{"formula": "Sc4Au2O", "sg": "I4/mmm", "xc": "DFT-r2SCAN", "real part of the relative permittivity at 633 nm": 4.0, "imaginary part of the dielectric constant at a wavelength of 633 nm": 13}
{"formula": "Ti2Ni3Pd3", "sg": "Pmmm", "xc": "DFT-r2SCAN", "real part of the relative permittivity at 633 nm": 2.6, "imaginary part of the dielectric constant at a wavelength of 633 nm": 47}
{"formula": "HfIrPtZn", "sg": "I-4m2", "xc": "DFT-r2SCAN", "real part of the relative permittivity at 633 nm": 11, "imaginary part of the dielectric constant at a wavelength of 633 nm": 19}
{"formula": "Ge5Te6", "sg": "C2/m", "xc": "r2SCAN+rVV10", "real part of the relative permittivity at 633 nm": -5.5, "imaginary part of the dielectric constant at a wavelength of 633 nm": 37}
{"formula": "SrCu2Si", "sg": "R-3m", "xc": "DFT-r2SCAN", "real part of the relative permittivity at 633 nm": -4.2, "imaginary part of the dielectric constant at a wavelength of 633 nm": 15}
{"formula": "Ag2TaBr8", "sg": "P2/m", "xc": "r2SCAN+rVV10", "real part of the relative permittivity at 633 nm": 6.1, "imaginary part of the dielectric constant at a wavelength of 633 nm": 4.1}
{"formula": "ScNbP", "sg": "Pnma", "xc": "DFT-r2SCAN", "real part of the relative permittivity at 633 nm": 5.4, "imaginary part of the dielectric constant at a wavelength of 633 nm": 24}
{"formula": "Ba2Ir5B4", "sg": "Fmmm", "xc": "DFT-r2SCAN", "real part of the relative permittivity at 633 nm": 6.0, "imaginary part of the dielectric constant at a wavelength of 633 nm": 18}
{"formula": "ZrPdAg", "sg": "P63/mmc", "xc": "DFT-r2SCAN", "real part of the relative permittivity at 633 nm": -4.3, "imaginary part of the dielectric constant at a wavelength of 633 nm": 9.1}
{"formula": "ZnSiP", "sg": "Cm", "xc": "r2SCAN+rVV10", "real part of the relative permittivity at 633 nm": 15, "imaginary part of the dielectric constant at a wavelength of 633 nm": 1.9}
{"formula": "Y2RuRhGa", "sg": "Imm2", "xc": "DFT-r2SCAN", "real part of the relative permittivity at 633 nm": 2.0, "imaginary part of the dielectric constant at a wavelength of 633 nm": 15}
{"formula": "V3Co5", "sg": "Cmmm", "xc": "DFT-r2SCAN", "real part of the relative permittivity at 633 nm": 11, "imaginary part of the dielectric constant at a wavelength of 633 nm": 38}
{"formula": "Sr4YbF10", "sg": "I4/mmm", "xc": "DFT-r2SCAN", "real part of the relative permittivity at 633 nm": 2.1, "imaginary part of the dielectric constant at a wavelength of 633 nm": 0.60}
{"formula": "Sc4Pd2Cu", "sg": "R-3m", "xc": "DFT-r2SCAN", "real part of the relative permittivity at 633 nm": -4.1, "imaginary part of the dielectric constant at a wavelength of 633 nm": 9.4}
{"formula": "Y5PdSe4", "sg": "C2/m", "xc": "DFT-r2SCAN", "real part of the relative permittivity at 633 nm": -3.3, "imaginary part of the dielectric constant at a wavelength of 633 nm": 6.7}
{"formula": "Ca2MgIr2Al", "sg": "Ibam", "xc": "DFT-r2SCAN", "real part of the relative permittivity at 633 nm": -6.3, "imaginary part of the dielectric constant at a wavelength of 633 nm": 19}